Computed values

Crystal	Space group	Method	Incompressibility [GPa]
LiSr₂Si₃	Fddd	r2SCAN	48
AgSe₂	Pa3̄	r2SCAN+rVV10	63
21R-Ba₇Ca₂Mn₅O₂₀	-	r2SCAN+U	95
Ba₃Fe₂O₆	I4/mmm	r2SCAN+rVV10	109
Si2Se	Pmmn	r2SCAN+D4	38
Sn₂Te₃	Pnma	r2SCAN+rVV10	26
Bi₆TeO₁₂	R3̄	r2SCAN	70
BiSe₂	C2/m	r2SCAN+D4	29